First-principles data

With DFT (r2SCAN), we obtain for Lu$_2$(CN$_2$)$_3$ (R$\bar{3}$c) a ρ of 4.67 g/cm3, an E$_{compound}$ − E$_{competing}$ phases of -158 meV atom⁻¹ and a cohesive energy of 6.39 eV per atom.
With DFT (r2SCAN), we obtain for the (20-1) surface of K2SbOF5 (P21/m) a γ$_{surf}$ of 0.20 J/m^2.
Calculations on a (010)-oriented surface of anhydrite (CaSO$_4$) with DFT (r2SCAN) yield a γ$_{surf}$ of 0.45 J/m^2.
Calculations on W3Ni4Pd4 (C2/m) with DFT (r2SCAN) yield a formation energy from the elements of -0.03 eV per atom.